DFT results

RPBE//rev-vdW-DF2 predicts that OH adsorbed on Rh(211) precovered with 7.5 C per nm² (1.07 nm² cell) (remark: the same calculation in rev-vdW-DF2 missed its lab check on clean surfaces; the surface itself rearranges; the search may have missed a lower arrangement of the layer; may include a further rebuilding of the surface) has a formation energy referenced to gas-phase H2O and H2 of 0.11 eV and an adsorption energy penalty vs. the clean surface (positive = weaker binding) of 0.31 eV.
rev-vdW-DF2 gives OH(ads) on Ir(211) with an initial acetylacetonate coverage of 1.6 per nm² (1.82 nm² cell, acac: acetylacetonate) (remark: this method missed its lab check on clean surfaces; the layer has a lower arrangement that the search missed; the search may have missed a lower arrangement of the layer) a formation energy referenced to gas-phase H2O and H2 of -0.60 eV.
optB88-vdW//rev-vdW-DF2 gives HCO adsorbed on Ru(0001) precovered with 3.1 Me-amd per nm² (1.59 nm² cell, Me-amd: N,N'-dimethylacetamidinate) (remark: the same calculation in rev-vdW-DF2 missed its lab check on clean surfaces; an adsorbed state may be short-lived) a formation energy E_f with respect to gaseous CH4, H2O and H2 of 1.36 eV.